DFT results

With HISS, we obtain for a (10-10) film of Au5Al (about 13 Å thick ({11-20} on the underlying hexagonal axes), with Ag for the outermost Au) a mean density of states in a window of roughly ±0.2 eV centred on E_F of 0.303 states/eV per atom.
Calculations on the monoclinic Ga₄AlP₄Sb (010) surface [Cm] (5.9 Å thick film) with hybrid DFT (HSE06) yield a computed E_gap of 0.91 eV.
With vdW-DF3-opt1, we obtain for a sheet of GaAlSeS [P3m1] (1 layer) (remark: doubtful) a valence band maximum below the vacuum level of 5.64 eV.
With DFT (r2SCAN), we obtain for the tetragonal BaPt₂As₂ (100) surface [I4/mmm] (4.5 Å thick film) a specific surface energy of 0.85 J/m^2.
Calculations on a 2D slab of rhombohedral aluminum trichloride [R3̄] (4-layer slab) with HLE17 yield a valence band maximum below the vacuum level of 9.81 eV.
Calculations on monoclinic Pt₅PdS₁₂ [C2/m] with DFT (LDA) (remark: doubtful: it includes the strain energy of another functional's geometry) yield a heat of formation of -0.55 eV atom⁻¹.
With hybrid DFT (HSE06), we obtain for Mg incorporated on the Tl sublattice (Mg_Tl) in monoclinic HgTl₂SnI₄ [C2/m] (with 16.7% magnesium) a computed largest energy gap near the Fermi level of 2.056 eV and a computed HOMO-LUMO energy gap ΔE_HL of 0.000 eV.
With DFT-PBEsol, we obtain for Cs incorporated on the Ba sublattice (Cs_Ba) (22-fold site) in tetragonal Ba₃In₂O₆ [I4/mmm] (1/9 substitution) (remark: doubtful) a total spin magnetic moment of the cell of 0.169 μ_B and a max. atomic spin moment m_s of 0.157 μ_B.